With HSE06 on r²SCAN geometries, we obtain for an H atom (of a hydroxyl; nearest O at 0.998 and 1.73 Å; its O has Ga at 2.15 Å (which has 6 O), In at 2.26 Å (5 O), In at 2.40 Å (5 O)) at interstitial H (charge -1; as a hydroxyl; nearest metals Ga at 2.4 Å, Zn at 2.6 Å, In at 2.7 Å, Ga at 2.8 Å and In at 2.9 Å) in amorphous multicomponent oxide with In, Ga and Zn cations in a mole ratio of 3:2:1 (remark: such values missed their lab check, which had only other elements; a learned potential made the glass; it may ionize in a larger cell; metals trap two of the electrons, and in HSE06 such forms are almost never as stable as charge +1) a quadrupolar coupling C_Q(²H) of 0.200 MHz and a η (EFG) of 0.01.